Crystal & Space group & Theory & Remark & Result \\
\hline
Ba2Zn3GaAl4 & P-4m2 & DFT (r2SCAN) & - & plasma frequency 4.61 eV; rms Fermi velocity 7.02 ×10⁵ m/s; resistivity times mean free path 17.3 ×10⁻¹⁶ Ω m²; lowest plasma frequency 3.32 eV; highest plasma frequency 5.14 eV; resistivity times mean free path along best axis 13.8 ×10⁻¹⁶ Ω m² \\
monoclinic PbAm₂Si₂S₈ & Cc & DFT (r2SCAN) & - & sizes of spin moments (with spin-orbit coupling, Am) 5.67 μB; net spin moment (with spin-orbit coupling) 11.68 μB per formula unit \\
monoclinic C₁₇H₁₈N₂O & P2₁ & r2SCAN+rVV10 shifted to the HSE06 gap & - & refractive index at 589 nm (at 48° from c) 1.71; refractive index at 589 nm (at 25° from a) 1.74; refractive index at 589 nm (along b) 1.87 \\
SrAg2GeO4 & I222 & r2SCAN shifted to the HSE06 gap & - & refractive index at 589 nm (along a) 2.11; refractive index at 589 nm (along b) 2.18; refractive index at 589 nm (along c) 2.11 \\
orthorhombic La₂MnInS₅ & Cmc2₁ & DFT (r2SCAN) & - & quadrupole coupling size (In) 35.9 MHz; highest NQR line (In) 5.98 MHz \\
PbAlO(BO3) & Pnma & DFT (r2SCAN) & - & electron mass (along b) 0.55 m_e; electron mass (along c) 1.1 m_e; electron mass (along a) 1.9 m_e \\
monoclinic Tb₄Si₃S₁₂ & P2₁/c & r2SCAN shifted to the HSE06 gap & 4f levels left out & onset of direct absorption at 1 per μm 3.50 eV; calculated onset above band gap 0.21 eV; onset of direct absorption at 10 per μm 4.19 eV; direct absorption at 589 nm 0.00 per μm; efficiency of an ideal solar cell 0.5 μm thick by direct absorption 1.3 % \\
monoclinic Pb₂VO(AsO₄)₂ & P2₁/c & r2SCAN+U & - & electron mass (along c) 1.2 m_e \\
tetragonal CaScAs & P4/nmm & DFT (r2SCAN) & - & volume 23.5 Å³/atom \\
Bi2Cu(SeO3)4 & P21/c & DFT (r2SCAN) & - & sizes of spin moments (with spin-orbit coupling, Cu) 0.67 μB \\
monoclinic Cs₃Ba₂NpS₆ & C2/m & r2SCAN+rVV10 & - & nearest neighbours (Np–S) 2.65 Å; nearest neighbours (Ba–S) 3.14 Å; nearest neighbours (Cs–S) 3.43 Å \\
tetragonal Mg₄CuZn & I422 & DFT (r2SCAN) & - & states at the Fermi level 0.30 per eV per atom \\
tetragonal Nb₄SiB & P4/mcc & DFT (r2SCAN) & - & resistivity times mean free path along worst axis 20.7 ×10⁻¹⁶ Ω m² \\
monoclinic YbPuGe₂O₇ & C2 & r2SCAN+U & - & resistivity times mean free path along worst axis 744 ×10⁻¹⁶ Ω m²; spin polarisation of current 100 % \\
ZnMnS2 & P3m1 & DFT (r2SCAN) & - & electron effective mass 3.10 m_e \\
trigonal CsRbSeO₃ & P3̄m1 & r2SCAN+SOC & - & valence spin splitting 0.00 meV; valence spin splitting coefficient α 0.00 eV Å; conduction spin splitting 0.00 meV; conduction spin splitting coefficient α 0.00 eV Å \\
orthorhombic LuPa₂O₆ & Immm & DFT (r2SCAN) & - & sizes of spin moments (with spin-orbit coupling, Pa) 0.28 μB; net spin moment (with spin-orbit coupling) 0.75 μB per formula unit \\
La4FeGa3O12 & P-1 & r2SCAN+U & - & mean spins with what they induce (Fe) 5 μB \\
monoclinic TlAlV₂O₈ & C2/m & r2SCAN shifted to the HSE06 gap & - & onset of direct absorption at 1 per μm 3.97 eV; calculated onset above band gap 0.44 eV; onset of direct absorption at 10 per μm 4.54 eV; direct absorption at 589 nm 0.00 per μm; efficiency of an ideal solar cell 0.5 μm thick by direct absorption 0.1 % \\
monoclinic Y₅BiSe₄ & C2/m & hybrid DFT (HSE06) & - & calculated band gap 0.00 eV \\
Fe3Al2B2 & P2/m & DFT (r2SCAN) & - & largest spin moment within a sphere 1.73 μB \\
orthorhombic ScPd₄Cu & Cmmm & DFT (r2SCAN) & - & reflectance (450 nm) 58 %; reflectance (550 nm) 55 %; reflectance (633 nm) 54 %; reflectance (650 nm) 54 % \\
Ca3Mg5Si8O24 & P1 & DFT (r2SCAN) & - & bulk modulus 109 GPa \\
Hf3Ru2Cu & P4/mmm & DFT (r2SCAN) & - & bulk modulus 180 GPa \\